Calculated properties

compound & system & theory & remark & result \\
\hline
non-crystalline Ga-Zn oxide of metal composition Ga:Zn = 2:1 & Ga atom (bonded to 4 O; to 5 O without the defect; 2.44 Å from the defect) at interstitial H (charge +1; as a hydroxyl; nearest metals Ga at 2.4 Å, Ga at 2.6 Å, Zn at 2.6 Å, Ga at 2.6 Å and Zn at 3.2 Å) & r²SCAN & such values missed their lab check; a learned potential made the glass & nuclear quadrupole coupling constant C_Q of ⁷¹Ga -8.5 MHz; asymmetry η$_Q$ of the quadrupole coupling tensor 0.88 \\
amorphous In-Ga-Zn-O (In:Ga:Zn = 1:3:6) & Ga atom (bonded to 4 O; 3.54 Å from the defect) at an O vacancy holding one H (charge +1; as H on metal; the missing O was bonded to 1 Ga and 3 Zn; nearest metals Ga at 1.7 Å, Zn at 2.0 Å, Zn at 2.1 Å, Zn at 2.6 Å and Zn at 3.4 Å) & LAK on r2SCAN geometries & such values missed their lab check; a learned potential made the glass & nuclear quadrupole coupling constant C_Q of ⁷¹Ga 14.2 MHz \\
amorphous Ga2O3 & Ga atom (bonded to 6 O; to 5 O without the defect; 2.58 Å from the defect) at interstitial H (charge -1; as a hydroxyl; nearest metals Ga at 2.4 Å, Ga at 2.4 Å, Ga at 2.6 Å, Ga at 2.6 Å and Ga at 2.6 Å) & LAK on r2SCAN geometries & such values missed their lab check; a learned potential made the glass; metals trap two of the electrons; includes a lasting rearrangement of the glass & nuclear quadrupole coupling constant C_Q of ⁷¹Ga 10.9 MHz \\
non-crystalline In-Ga oxide of metal composition In:Ga = 1:5 & Ga atom (with a share of the trapped electrons; neighbours O at 1.91, 1.92 and 1.96 Å; nearest metal Ga at 2.48 Å; 1.51 Å from the defect) at an O vacancy (charge 0; the missing O was bonded to 3 Ga; nearest metals Ga at 1.5 Å, Ga at 1.5 Å, Ga at 3.4 Å, Ga at 3.7 Å and Ga at 3.7 Å) & LAK on r2SCAN geometries & such values missed their lab check; a learned potential made the glass; includes a lasting rearrangement of the glass & nuclear quadrupole coupling constant C_Q of ⁷¹Ga -30.2 MHz; asymmetry η$_Q$ of the quadrupole coupling tensor 0.37 \\
amorphous In-Ga-Zn oxide (In:Ga:Zn = 10:1:1) & Ga atom (neighbours O at 1.85, 1.85, 2.03 and 2.12 Å; H at 1.66 Å; nearest metal In at 3.04 Å; 1.66 Å from the defect) at an O vacancy holding two H (charge +2; as one H on metal and a hydroxyl; the missing O was bonded to 3 In and 1 Ga; nearest metals Ga at 1.8 Å, In at 2.2 Å, In at 2.5 Å, In at 2.8 Å and In at 3.6 Å) & LAK on r2SCAN geometries & such values missed their lab check; a learned potential made the glass; includes a lasting rearrangement of the glass & nuclear quadrupole coupling constant C_Q of ⁷¹Ga 16.3 MHz; asymmetry η$_Q$ of the quadrupole coupling tensor 0.64 \\
amorphous In-Ga oxide (In:Ga = 1:2) & Ga atom (bonded to 5 O; to 4 O without the defect; 3.47 Å from the defect) at an O vacancy (charge +2; the missing O was bonded to 3 Ga; nearest metals Ga at 1.8 Å, Ga at 2.1 Å, Ga at 2.8 Å, In at 3.1 Å and Ga at 3.5 Å) & HSE06 on r2SCAN geometries & such values missed their lab check; a learned potential made the glass & nuclear quadrupole coupling constant C_Q of ⁷¹Ga -22.9 MHz \\
amorphous Ga-Zn oxide (Ga:Zn = 5:1) & Ga atom (bonded to 5 O; 3.89 Å from the defect) at interstitial H (charge -1; as H on metal; nearest metals Ga at 1.6 Å, Zn at 1.9 Å, Ga at 3.0 Å, Ga at 3.2 Å and Ga at 3.2 Å) & r²SCAN & such values missed their lab check; a learned potential made the glass; usually not the lowest form at this charge & nuclear quadrupole coupling constant C_Q of ⁷¹Ga -21.0 MHz; asymmetry η$_Q$ of the quadrupole coupling tensor 0.53 \\
amorphous In-Ga-Zn-O (In:Ga:Zn = 1:3:2) & Ga atom (bonded to 4 O at 1.80 to 1.89 Å), quenched sample no. 8, free of defects & r2SCAN with semicore states & such values missed their lab check; a learned potential made the glass & nuclear quadrupole coupling constant C_Q of ⁷¹Ga -17.8 MHz \\
amorphous In-Ga-Zn-O (In:Ga:Zn = 1:4:1) & Ga atom (bonded to 4 O; 2.48 Å from the defect) at interstitial H (charge -1; as a hydroxyl; nearest metals Ga at 2.3 Å, Ga at 2.5 Å, Ga at 2.5 Å, Ga at 2.9 Å and In at 3.3 Å) & HSE06 on r2SCAN geometries & such values missed their lab check; a learned potential made the glass; metals trap two of the electrons, and in HSE06 such forms are almost never as stable as charge +1; includes a lasting rearrangement of the glass & nuclear quadrupole coupling constant C_Q of ⁷¹Ga -11.9 MHz \\
amorphous In-Ga-Zn-O (In:Ga:Zn = 3:2:1) & Ga atom (bonded to 5 O; 3.05 Å from the defect) at interstitial H (charge +1; as a hydroxyl; nearest metals Ga at 2.4 Å, In at 2.6 Å, Ga at 2.7 Å, Ga at 3.1 Å and Ga at 3.2 Å) & LAK on r2SCAN geometries & such values missed their lab check; a learned potential made the glass; includes a lasting rearrangement of the glass; the sign means little, as η is near 1 & nuclear quadrupole coupling constant C_Q of ⁷¹Ga -16.4 MHz \\
non-crystalline Ga-Zn oxide of metal composition Ga:Zn = 1:2 & Ga atom (bonded to 4 O; 3.78 Å from the defect) at an O vacancy holding one H (charge +1; as H on metal; the missing O was bonded to 1 Ga and 3 Zn; nearest metals Ga at 1.8 Å, Zn at 2.3 Å, Zn at 2.4 Å, Zn at 2.5 Å and Zn at 3.6 Å) & HSE06 on r2SCAN geometries & such values missed their lab check; a learned potential made the glass & nuclear quadrupole coupling constant C_Q of ⁷¹Ga -17.8 MHz \\
non-crystalline Ga-Zn oxide of metal composition Ga:Zn = 1:1 & Ga atom (bonded to 4 O; 3.44 Å from the defect) at interstitial H (charge -1; as H on metal; nearest metals Ga at 1.5 Å, Zn at 2.1 Å, Ga at 2.7 Å, Zn at 2.9 Å and Ga at 3.1 Å) & HSE06 on r2SCAN geometries & such values missed their lab check; a learned potential made the glass; usually not the lowest form at this charge & nuclear quadrupole coupling constant C_Q of ⁷¹Ga 13.9 MHz \\
amorphous In-Ga-Zn oxide (In:Ga:Zn = 1:2:1) & Ga atom (bonded to 4 O; 3.20 Å from the defect) at an O vacancy with one H 3.3 Å away (charge -1; as H on metal; the missing O was bonded to 2 Ga and 1 Zn; the metals nearest to the vacant site are In at 1.5 Å, Ga at 1.8 Å, Zn at 2.1 Å, In at 3.2 Å and Ga at 3.3 Å) & LAK on r2SCAN geometries & such values missed their lab check; a learned potential made the glass; metals trap two of the electrons, and in HSE06 such forms are almost never as stable as charge +1 & nuclear quadrupole coupling constant C_Q of ⁷¹Ga 9.6 MHz \\
non-crystalline In-Ga oxide of metal composition In:Ga = 1:1 & Ga atom (bonded to 4 O; 3.79 Å from the defect) at interstitial H (charge +1; as a hydroxyl; nearest metals In at 2.5 Å, In at 2.6 Å, In at 2.7 Å, Ga at 2.8 Å and Ga at 2.8 Å) & r²SCAN & such values missed their lab check; a learned potential made the glass; includes a lasting rearrangement of the glass & nuclear quadrupole coupling constant C_Q of ⁷¹Ga -17.7 MHz; asymmetry η$_Q$ of the quadrupole coupling tensor 0.64 \\
amorphous In-Ga-Zn-O (In:Ga:Zn = 4:1:1) & Ga atom (neighbours O at 1.82, 1.83, 1.84 and 1.98 Å; nearest metal Ga at 3.11 Å; 2.52 Å from the defect) at interstitial H (charge +1; as a hydroxyl; nearest metals Zn at 2.4 Å, Ga at 2.5 Å, In at 2.6 Å, In at 2.8 Å and In at 2.9 Å) & r²SCAN & such values missed their lab check; a learned potential made the glass & nuclear quadrupole coupling constant C_Q of ⁷¹Ga 27.5 MHz; asymmetry η$_Q$ of the quadrupole coupling tensor 0.34 \\
amorphous In-Ga-Zn-O (In:Ga:Zn = 2:3:1) & Ga atom (bonded to 5 O at 1.85 to 2.12 Å), quenched sample no. 8, free of defects & r2SCAN with semicore states & such values missed their lab check; a learned potential made the glass & nuclear quadrupole coupling constant C_Q of ⁷¹Ga -16.5 MHz \\